Formula; Space group; Method; Reflectance (450 nm) [%]; Reflectance (550 nm) [%]; Reflectance (633 nm) [%]; Reflectance (650 nm) [%]
Ti5Zn2Ga; I4/mmm; r²SCAN; 50; 54; 56; 56
La3Au4In4; Immm; r²SCAN; 56; 56; 54; 54
La8SbAs3Te4; R-3m; r²SCAN+rVV10; 29; 28; 24; 22
CoRuIr; Imm2; r²SCAN; 73; 73; 72; 72
Hf2ZrPt9; P4/mmm; r²SCAN; 59; 53; 62; 62
LaRh2SnGe; P4/nmm; r²SCAN; 44; 48; 53; 53
Ni2Zn3Sn2; P63/mmc; r²SCAN; 51; 58; 56; 56
ZrAuSb2; Amm2; r²SCAN; 49; 54; 55; 56
Y6Bi2SbTe3; C2/m; r²SCAN+rVV10; 34; 31; 28; 27
Zr4GaC2Bi; P-6m2; r²SCAN; 40; 51; 52; 54
Ti6SnN; R-3m; r²SCAN; 51; 62; 60; 59
La3Ir3Ga2; Cmcm; r²SCAN; 51; 52; 51; 51
HfNi9Sn2; P4/mmm; r²SCAN; 51; 60; 65; 65
Sr6PdPt2; P-31m; r²SCAN; 33; 53; 59; 59
Pt3Ag4; C2/m; r²SCAN; 56; 61; 63; 63
Y3MgIr2PdZn2; Amm2; r²SCAN; 52; 54; 60; 62